Calculated properties

Co3AuSb12 in R-3, neutral Sb vacancy (next to 1 Au, 1 Co and 2 Sb), 32-atom cell by DFT-r2SCAN => average outward displacement of the defect's nearest neighbors -0.043 Å, largest displacement of a host atom 0.231 Å
Mg2Zn5STe6 in R3m, No. 160, neutral tellurium monovacancy (V_Te) (site 6 of 6), 42 atoms per supercell by DFT-HSE06 => average outward displacement of the defect's nearest neighbors -0.095 Å, largest displacement of a host atom 1.160 Å